With r2SCAN molecular dynamics, we obtain for one impact of a neutral 6.8 eV Xe atom on bare (111) face of Pt (45° off normal, 0 K slab, initial line of flight 0.92 and 1.05 Å from two outermost-layer Pt atoms) (remark: not checked against measurements; one trajectory, not a mean) an outgoing kinetic energy of the scattered xenon projectile of 3.37 eV, an energy ratio E_1/E_0 of the scattered Xe projectile of 49.5 %, a Xe reflection angle (from the surface normal) of 47 degrees and a Xe scattering angle on reflection (0 = undeflected) of 88 degrees.